DFT results

Formula & Symmetry & Method & C$_{46}$ [GPa] \\
\hline
Fe1 Mg3 O8 Si2 & P2$_1$/c, monoclinic & r²SCAN+U & -1.4 \\
C$_4$H$_8$F$_2$O$_6$Pb$_2$S$_2$ & C2/c, monoclinic & r²SCAN+rVV10 & 1.0 \\